[PBEsol+D3(BJ)] Ga2PAs (space group P-4m2), constrained to the In2PAs lattice: lowest optical-branch frequency at the BZ center (negative for an imaginary mode) = 91.85 cm^-1
[SevenNet-l3i5 (machine-learned potential)] Ti3Ag3Pd2 (space group R-3m): lowest optical-branch frequency at the BZ center (negative for an imaginary mode) = 40.84 cm^-1
[DFT-PBEsol] PdYP (space group P-6m2): lowest optical-branch frequency at the BZ center (negative for an imaginary mode) = 92.31 cm^-1
[MACE-MPA-0 (machine-learned potential)] SnGe2SSe2 (space group Imm2): lowest optical-branch frequency at the BZ center (negative for an imaginary mode) = -99.37 cm^-1
[PET-OMat-S (machine-learned potential)] Cu2Au9Fe (space group P4/mmm): lowest optical-branch frequency at the BZ center (negative for an imaginary mode) = 37.56 cm^-1
[SevenNet-l3i5 (machine-learned potential)] Al5GaP5As (space group Pmm2): lowest optical-branch frequency at the BZ center (negative for an imaginary mode) = 71.68 cm^-1
[MACE-MPA-0 (machine-learned potential)] HfAu4Hg (space group C2/m) (remark: doubtful: it relaxed to a cell whose proportions differ from the given one's by over 8%): lowest optical-branch frequency at the BZ center (negative for an imaginary mode) = 54.87 cm^-1
[SevenNet-l3i5 (machine-learned potential)] AlCo6Mn5 (space group Cmmm): lowest optical-branch frequency at the BZ center (negative for an imaginary mode) = 43.71 cm^-1
[MACE-MPA-0 (machine-learned potential)] CdCa3O4 (space group Pmmm): lowest optical-branch frequency at the BZ center (negative for an imaginary mode) = 103.7 cm^-1
[MACE-MPA-0+D3(BJ) (machine-learned potential)] GaInSeTe (space group P-6m2): lowest optical-branch frequency at the BZ center (negative for an imaginary mode) = 22.51 cm^-1
[DFT-PBEsol] WLa4As2Te (space group P2/m): lowest optical-branch frequency at the BZ center (negative for an imaginary mode) = -25.81 cm^-1
[PET-OMat-S (machine-learned potential)] TaMg5O6 (space group C2/m): lowest optical-branch frequency at the BZ center (negative for an imaginary mode) = 159.0 cm^-1